In the lab, O3V2 (R-3c) shows a formation enthalpy of -290 kcal/mol (298 K). According to r2SCAN meta-GGA, monoclinic O₃V₂ has an enthalpy of formation of -2.7 eV per atom. According to r2SCAN+rVV10, As₄Fe₂Na₄Zn (I-42m, no. 121) has a maximum on-site magnetic moment of 3.23 μ_B, a saturation magnetization of 0.00 T and a min(E_non-FM) − E_FM of -360 meV per magnetic atom.